DFT results

Compound, Case, Theory, Shortest Zr-O distance (center to ligand) [Å], Longest Zr-O distance (center to ligand) [Å], Smallest O-Zr-O angle [degrees], Largest O-Zr-O angle [degrees]
gaseous Zr(OMe)3(OSiMe3), name: trimethoxo(trimethylsiloxo)zirconium, ωB97X-D3(BJ), 1.929, 1.949, 109, 110